rev-vdW-DF2 on r2SCAN+rVV10 geometries predicts that the reaction Si-C + H2O → Si-OH + H-C of one molecule with one Si-C bond in hydrogenated amorphous silicon carbide (SiC:H) with 42% H (modelled as Si40C44H60) (at one 1.88 Å bond picked as typical, with the attacked Si bonded to 4 C, and the leaving C to 2 H and 2 Si at angles of 107°, 108° and 111° to the bond) (remark: not checked against measurements; the glass is a bond-switching model) has an E(pre-reaction complex) − E(empty glass) − E(free molecule) of -0.39 eV.

rev-vdW-DF2 on r2SCAN+rVV10 geometries gives the reaction Mg-O + H2O → Mg-OH + H-O of one molecule with one Mg-O bond in amorphous MgAl2O4 (at one 2.08 Å bond picked as typical, with the attacked Mg bonded to 5 O, and the leaving O to 1 Al and 3 Mg at angles of 89°, 109° and 128° to the bond) (remark: not checked against measurements; a learned potential made the glass; other bonds change too; the search is unsure in glasses with a metal) an E(pre-reaction complex) − E(empty glass) − E(free molecule) of 0.61 eV.

scalar-relativistic ωB97M-V predicts that an isolated pair of neutral Ta and Tl atoms (lowest electronic state found, relative to the separate atoms) (remark: not checked against measurements) has a V(r = 0.45 Å) of 7790.2 eV, a V(r = 0.5 Å) of 5447.1 eV, a V(r = 0.6 Å) of 2788.1 eV, a V(r = 0.7 Å) of 1544.4 eV, a V(r = 0.8 Å) of 895.1 eV and a V(r = 0.9 Å) of 537.4 eV.

HSE06 predicts that the Ge-N pair (Ge_Si–N_O) in alpha-quartz SiO2 (space group P3_221, trigonal) (charge 0, spin 1/2, about C1 symmetry, nucleus: N with 1 Si at 1.71 Å and 1 Ge at 1.80 Å, part of the defect and with the most spin) has a principal component of A(¹⁴N) with the smallest absolute value of -15.6 MHz, an intermediate-magnitude principal value of the ¹⁴N hyperfine tensor of -16.2 MHz, a largest-magnitude principal component of the nitrogen-14 hyperfine interaction of 106 MHz and a core polarisation term of the ¹⁴N isotropic HFCC of -40.3 MHz.

RPBE-D3//r2SCAN+rVV10 gives Hf(MeCp)2Me(OMe) adsorbed on Si(100)-(2×1), with one Cl on each dimer atom (adsorbed as the whole molecule, 0.42 per square nanometre) (remark: not checked against measurements; at best metastable, as a reacted form is lower in r2SCAN+rVV10) an adsorbate binding energy E_b (more negative = stronger binding) of -0.53 eV.

RPBE//rev-vdW-DF2 gives the reaction hfac* + O* → CF3C(O)CC(CF3)O* + OH* on Cu(111) (hfac: hexafluoroacetylacetonate) an E_TS − E_IS, with the reactants adsorbed separately as the initial state of 0.87 eV.

HSE06 gives the Si-F pair (Si_Ga–F_i) in InGaZnO4 (space group P2/m, monoclinic) (Ga and Zn ordered in rows, charge +1, spin 1/2, about C1 symmetry, nucleus: Si with 4 O at 1.64 to 1.68 Å, part of the defect, 4.23 Å from the atom with the most spin) (remark: a lower, rearranged state exists) a Voronoi atomic spin population ρ of 0.000 electrons.

transition-state theory on HSE06-D3(BJ)//r2SCAN+rVV10 gives the reaction GeH4 → GeH3* + H* on chlorine-passivated Si0.5Ge0.5(100)-(2×1) surface with a single Cl on every dimer atom (lateral cell area 1.22 nm², under 10 Pa of gas) (remark: r2SCAN+rVV10 missed its lab check on sticking probabilities; one random arrangement of the alloy; the product can fall back, so it assumes a further step that takes 1 s; with estimated vibrations) a lg(r_net / s⁻¹) per site, competing pathways excluded, T = 150 °C of -17.6, a lg(r_net / s⁻¹) per site, competing pathways excluded, T = 250 °C of -14.3, a lg(r_net / s⁻¹) per site, competing pathways excluded, T = 350 °C of -13.8 and a lg(r_net / s⁻¹) per site, competing pathways excluded, T = 450 °C of -13.5.